DFT results

HfTi3O8 (Cm), N-on-O substitution (site 2 of 8), x_N = 4.17%
functional: HSE06+D3(BJ)
remark: doubtful
computed maximum gap around the Fermi energy: 2.220 eV